Simulation summary

HSE06 predicts that a (110)-oriented surface of HfNbMnCo in F-43m (4.3 Å slab) has a total magnetic moment per atom of 0.71 Bohr magnetons per atom.
r2SCAN predicts that Rh6NiAl5 in Cmmm has a total magnetic moment per atom of 0.14 Bohr magnetons per atom.
SOGGA gives a (001)-oriented surface of FeCo2 in C2/m (11.9 Å slab) a total magnetic moment per atom of 2.05 Bohr magnetons per atom.
HSE06 gives Fe4CoPt2Ni in P4mm a total magnetic moment per atom of 2.08 Bohr magnetons per atom.
SCAN+rVV10 predicts that a (11-20)-oriented surface of CsEuS2 in R-3m (4.1 Å slab) has a total magnetic moment per atom of 1.50 Bohr magnetons per atom.
HSE06 predicts that a (100)-oriented surface of double perovskite Sr2CoOsO6 in I4/m (8.2 Å slab) has a total magnetic moment per atom of 0.63 Bohr magnetons per atom.
PBEsol predicts that a (100)-oriented film of YMnPdSi2 (slab thickness of about 8 Å) has a total magnetic moment per atom of 0.59 Bohr magnetons per atom.
PBEsol predicts that a (11-20)-oriented surface of Ti3CoS6 in R-3 (8.6 Å slab) has a total magnetic moment per atom of 0.04 Bohr magnetons per atom.